- Bi2Au6In3Sb (space group #1): HISS+SOC (remark: doubtful: it includes the strain energy of another functional's geometry) energy of mixing from InAu2Sb and InAu2Bi in the Pm structure 3.231 meV/atom